Simulation summary

compound  symmetry  case  functional  remark  result
Sc7MoN8  Fmmm  close pair  r²SCAN  doubtful  interaction energy of the pair (negative for attraction) -0.671 eV
Hf2Zr3C2N3  R3m  F_{C} (next to 3 Hf and 3 Zr), 1 in 8  r2SCAN+SOC  doubtful: it includes the strain energy of another functional's geometry  substitution energy -1.6 eV
IrGaO4 (iridium gallium oxide)  I41md  neutral O_{i}, 24-atom cell  r²SCAN  -  density of states within about 0.4 eV of the Fermi level 0.420 states/eV per atom
CoSeBr  Pmmn  two-dimensional crystal, 2 layers  rVV10  -  cleavage energy 0.4 J/m²
pseudobrookite-type Sc2TiO5(001) surface  -  5.0 Å film  vdW-DF3-opt1  -  electron affinity 2.2 eV
Sr-Mg-Bi compound SrMg2Bi2  P-1  Ca_{Sr}, 1 in 5  r²SCAN  -  lattice constant a 4.684 Å; lattice constant b 4.686 Å; lattice constant c 7.548 Å; mean distance from the doped site to its 6 nearest neighbours 3.511 Å; change in volume per atom -0.830 %
TlHfS2Cl  P21/m  -  MS1  doubtful  mean electron mass 0.86 electron masses
W-Pt compound WPt5  Cmmm  neutral Va_{Pt} (site 1 of 3), 36-atom cell  PBEsol  -  density of states within about 0.4 eV of the Fermi level 0.841 states/eV per atom
Y-Sc-Rh-Pd compound YScRhPd  Imm2  -  PET-MAD-S 1.6 (machine-learned potential)  -  shear modulus (Hill average) 32.00 GPa; Young's modulus (Hill average) 87.02 GPa; energy of mixing from Sc2RhPd and Y2RhPd in the Fm-3m structure 36.64 meV/atom; Poisson's ratio (Hill average) 0.359; longitudinal speed of sound in a polycrystal 4.410 km/s; transverse speed of sound in a polycrystal 2.065 km/s
FeCoNi3  P3m1  Ga substituting for Ni (site 6 of 6), 5.56% Ga  r²SCAN  -  density of states within about 0.4 eV of the Fermi level 0.924 states/eV per atom; spin polarisation near the Fermi level -68.38 %; net spin moment of the cell 38.15 μB; largest spin moment on one atom 2.757 μB
Ca-Ag-Zn compound CaAg2Zn2  I4/mmm  -  r2SCAN+D3(BJ)-ATM  -  density of states within about 0.4 eV of the Fermi level 0.409 states/eV per atom
namansilite (NaMnSi2O6)  -  (110) surface, 12.6 Å film  r2SCAN+rVV10  -  electron affinity 5.1 eV
K2P3  Fmmm  neutral P interstitial, 30-atom cell, P-rich  LDA  doubtful: it includes the strain energy of another functional's geometry  defect formation energy 0.9 eV
CaGe2P2  R-3m  two-dimensional crystal, 1 layer  r2SCAN+rVV10  -  energy of formation -0.4 eV per atom
Zr2MoGe2 (zirconium molybdenum germanide)  P4/mbm  -  PBEsol  -  lowest optical phonon at the zone centre (negative if imaginary) 77.13 cm⁻¹
Rb2PBr5(100) surface  I4mm  7.7 Å film  r²SCAN  -  surface energy 0.1 J/m²
Rh-In compound Rh5In6  Immm  -  PET-MAD-S 1.6 (machine-learned potential)  -  shear modulus (Hill average) 53.34 GPa; Young's modulus (Hill average) 139.9 GPa; Poisson's ratio (Hill average) 0.311
chalcopyrite CuGaSe2  I-42d  Tl substituting for Ga, 1 in 8  HSE06  doubtful: it includes the strain energy of another functional's geometry  substitution energy 1.4 eV
La2RhSe (lanthanum rhodium selenide)  R-3m  (11-20) surface, 4.1 Å film  r2SCAN+SOC  doubtful: it includes the strain energy of another functional's geometry  surface energy 0.8 J/m²
ScAgGe (scandium silver germanide)  P-62m  (10-10) surface, 13.8 Å film  r²SCAN  -  work function 3.8 eV
CdZn3S3Se  Pmm2  neutral Zn vacancy (site 3 of 3), 32-atom cell  r²SCAN  -  mean outward shift of the defect site's first shell of neighbours 0.013 Å; largest shift of a host atom 0.071 Å
Ba2GeO2Te2(010) surface  P21/m  12.8 Å film  PBEsol  -  computed band gap 1.4 eV
Ag-Cu compound AgCu4  C2/m  (001) surface, 12.4 Å film  r²SCAN  -  mean distance to the nearest neighbour 2.504 Å; distance between the film's outermost nuclei 11.28 Å; shortest distance between two atoms 2.438 Å
EuBi2O4Br  P4/mmm  neutral Eu-on-Bi antisite, 32-atom cell  HSE06  -  density of states within about 0.4 eV of the Fermi level 0.000 states/eV per atom; net spin moment of the cell 30 μB; largest spin moment on one atom 5.982 μB